| compound | symmetry | method | remark | total magnetic moment per atom [μB/atom] |
|---|---|---|---|---|
| Tc2MoHf | Fm-3m | DFT-r2SCAN | - | 0.00 |
| Cr2V2C3 | C2/m | DFT-PBEsol | - | 0.00 |
| BeZr3P2 | Pnma | DFT-r2SCAN | - | 0.00 |
| Al5Cu3Sr | Cmcm | DFT-r2SCAN | - | 0.00 |
| MgAl2B28 | P1 | DFT-HSE06 | - | 0.00 |
| In3GaTe4 | I-42m | DFT-r2SCAN | - | 0.00 |
| KZn(CO3)F | P-6c2 | r²SCAN+rVV10 | - | 0.00 |
| GaPdEr | Pnma | DFT-r2SCAN | 4f moments left out | 0.00 |
| CdPb2TeO6 | C2/c | r²SCAN+rVV10 | - | 0.00 |
| Ti3CrTe8 | R-3m | r²SCAN+rVV10 | - | 0.00 |
| CaNi2O4 | Cmcm | DFT-r2SCAN | the magnetic order is undecided | 0.29 |
| AuMgEr | P-62m | DFT-r2SCAN | 4f moments left out | 0.00 |
| Pt4RbGe4 | I4/m | DFT-r2SCAN | - | 0.00 |
| AuP2 | P21/c | DFT-r2SCAN | - | 0.00 |
| InPdSb | P42/mmc | r²SCAN+rVV10 | - | 0.00 |
| Zn8RuSi7Sb16 | I-4 | HSEsol | - | 0.00 |
| LiNb3O8 | P21/c | DFT-HSE06 | - | 0.00 |
| Al5Ir3La2 | Ibam | DFT-r2SCAN | - | 0.00 |
| B2 nickel monoaluminide | Pm-3m | DFT-PBEsol | - | 0.00 |
| chalcopyrite SnCdSb2 | - | DFT-r2SCAN | - | 0.00 |
| ZrLaKO4 | P4/nmm | r²SCAN+rVV10 | - | 0.00 |
| SrAl2Si2O8 | P-3c1 | DFT-r2SCAN | - | 0.00 |
| gahnite (zinc aluminate) | - | DFT-r2SCAN | - | 0.00 |
| BiAsS3 | Pnma | DFT-r2SCAN | - | 0.00 |